According to RPBE//rev-vdW-DF2, Rh(cyclo[CCHCHCHCH])(C2H4)2 adsorbed on Si-terminated MnP-type RhSi(011) (axes b < a < c) (remark: the same calculation in rev-vdW-DF2 missed its lab check) has an energy of formation from Rh(s), CH4(g) and H2(g) of 11.69 eV.

At the ωB97M-V//ωB97X-D3(BJ) level, the gas-phase silylation Pt(MeCp)(CH3)3 + SiH2Cl2 → Pt(SiHCl2)(MeCp)(CH3)2 + CH4 (remark: not checked against measurements; DFT didn't confirm the whole path; part of the path wasn't followed, so the barrier may be higher) shows a H(TS) − ΣH(isolated starting reactants) at 298 K for step 2 of 2 on the singlet path of 113.0 kJ mol⁻¹.

At the harmonic transition-state theory on optB88-vdW//rev-vdW-DF2 level, the reaction cyclo[CH(Si)CHCHCHCH]* → (Cp)* + Si* on Si-terminated hexagonal MoSi2(10-11) (remark: the same calculation in rev-vdW-DF2 missed its lab check on barriers) shows a log10 k_fwd (s⁻¹) at 200 °C of 1.3, a log10 k_fwd (s⁻¹) at 300 °C of 3.6, a log10 k_fwd (s⁻¹) at 400 °C of 5.2 and a log10 k_b (s⁻¹ per site, unit coverages) at 300 °C of 7.5.

According to RPBE//rev-vdW-DF2, the elementary step SiClCH3* → CH3* + SiCl* on NiSi(111) with mixed Ni/Si termination has an E_a from the adsorbed reactant of 1.26 eV.

According to r2SCAN+rVV10, a bilayer of GaSe-type Ga2SSe (Se-Ga-Ga-S from the bottom) on H-MoTe2 with its upper layer shifted 5/12 of the cell's long diagonal from AbA AbbA stacking (sites lettered from the bottom, anions in capitals, strained to a common lattice, AbA BccB is at 1/3) (remark: not checked against measurements) has an energy relative to AbA BccB stacking of 9.04 meV per unit cell, a d_int (distance between the layers' facing atomic planes) of 3.514 angstrom and an electrostatic potential jump from the vacuum below to the vacuum above of -183.5 mV.

At the harmonic transition-state theory on r2SCAN+rVV10//rev-vdW-DF2 level, the reaction IrCl2* + H* → IrCl* + HCl* on the Ir(111) surface (remark: the same calculation in rev-vdW-DF2 missed its lab check on barriers; a bond is so stretched that an adsorbate may be little more than its pieces) shows a log10 of the forward rate constant in s⁻¹ at 200 °C, per site at unit coverages of 0.9, a log10 of the forward rate constant in s⁻¹ at 300 °C, per site at unit coverages of 3.1 and a log10 of the forward rate constant in s⁻¹ at 400 °C, per site at unit coverages of 4.6.

At the dielectric-dependent range-separated hybrid r2SCAN level, Br_N defect in a freestanding h-BN monolayer (remark: a further charge may be stable) shows a stable charge state at midgap Fermi level of 0.00 e, a maximum stable charge state of 2 e and a most negative stable charge state of -1 e.

According to B2GP-PLYP-D3(BJ)//ωB97X-D3(BJ), the gas-phase dissociative ionization e⁻ + Ru(cod)(CO) → Ru(CO)⁺ + cod + 2 e⁻ (cod: 1,5-cyclooctadiene) (remark: not checked against measurements) has a thermochemical onset at 0 K of 10.86 eV.

According to scalar-relativistic r2SCAN, a free pair of neutral aluminum and yttrium atoms (different orbitals for different spins, lowest state found) has a N_α − N_β at R = 1.1 Å of 4, a N_α − N_β at R = 1.2 Å of 0.00, a N_α − N_β at R = 1.3 Å of 0.00, a N_α − N_β at R = 1.4 Å of 0.00, a N_α − N_β at R = 1.5 Å of 0.00 and a N_α − N_β at R = 1.6 Å of 0.00.

According to ωB97X-D3(BJ), the post-reaction complex of the gas-phase protolysis CuCl + HI → CuI + HCl (multiplicity: singlet) has a length of the Cu–Cl bond that is cleaved in the reaction of 2.26 angstrom, a Mayer bond order for the copper–chlorine bond that undergoes cleavage in the reaction of 0.45, a length of the H–I bond that is cleaved in the reaction of 4.96 angstrom, a Mayer bond order for the hydrogen–iodine bond that undergoes cleavage in the reaction of 0.00, a r(Cu–I) for the bond made in the reaction of 2.37 angstrom and a Cu-I Mayer bond order (bond formed by the reaction) of 1.01.

At the rev-vdW-DF2 level, the reaction Ru(EtCp)(dmpd)* → Ru(CH3C(CH)CHC(CH2)CH3)(EtCp)* + H* on Ru(0001) precovered with 0.6 dmpd per nm² (1.59 nm² cell, dmpd: 2,4-dimethylpentadienyl) (remark: this method missed its lab check on clean surfaces' barriers) shows an E_a from the adsorbed reactant of 0.45 eV.

According to r2SCAN-D4/SMD//B3LYP-D4, the aqueous cleavage of the Al-N bond of [Al(OH)3-NH2]⁻ (a cluster model of AlN in an alkali) by F⁻ (pathway with the entering group first bound to the metal, at 1 M etchant with 3 more explicit waters) (remark: this method missed its lab check; continuum solvation is poor at so high a charge; the metal has fewer neighbors than in many solids, so may react far more easily than its film; the metal may hold too few waters; ωB97M-V's barriers on metals are below measured ones) has a Gibbs free energy barrier at 25 °C (largest rise from the reactants or any preceding minimum) of 39.4 kJ mol⁻¹ and a log10 of the Eyring rate constant per bond (s⁻¹) at 25 °C and 1 M etchant of 5.9.

According to scalar-relativistic LDA, a free pair of neutral sulfur and chromium atoms (head-on impact, CM-frame energies, lowest electronic state obtained) (remark: not checked against measurements) has a classical turning point at 1 eV of 1.526 angstrom, a classical turning point at 3 eV of 1.468 angstrom, a classical turning point at 10 eV of 1.336 angstrom, a classical turning point at 30 eV of 1.147 angstrom, a classical turning point at 100 eV of 0.899 angstrom and a classical turning point at 300 eV of 0.690 angstrom.

According to RPBE//r2SCAN+rVV10, the reaction Zr* + 4 F* + CF3COOH(g) → Zr vacancy + ZrF3(CF3COO)(g) + HF(g) at a top Zr atom (originally bonded to 6 F) on beta-ZrF4 (100) (1.54 nm² supercell) (remark: r2SCAN+rVV10 missed its lab check on which materials etch) has an overall reaction energy, normalised to the number of atoms removed of 1.12 eV.

According to ωB97M-V/SMD//B3LYP-D4, OH⁻-mediated Si–O bond scission in the SiO2 model cluster Si(OH)3-OSiH3 in water (4 additional explicit H₂O, etchant at 1 mol L⁻¹, associative reaction path) (remark: this method missed its lab check) has a ΔE_elec of the reactant complex vs. separated reactants of -91.4 kJ mol⁻¹, an E_elec rel. to isolated reactants (TS1, Si-O formation/H transfer) of -39.4 kJ mol⁻¹, an electronic energy of INT (adduct) relative to infinitely separated reactants of -81.1 kJ mol⁻¹, an electronic energy of TS2 (Si-O bond cleavage) relative to the separated reactants of -55.6 kJ mol⁻¹ and a ΔE_elec of the product complex vs. separated reactants of -88.6 kJ mol⁻¹.

According to r²SCAN, polar orthorhombic (Pca21) Hf0.5Zr0.5O2 with Te on 6.25% of the cation sites (stress-free, one quasi-random Hf15Zr15Te2O64 cell, uniform polarization reversal with the polar and spacer layers swapping roles) (remark: not checked against measurements; another path to the same state is lower) has a polarization reversal barrier of 69.6 meV per formula unit.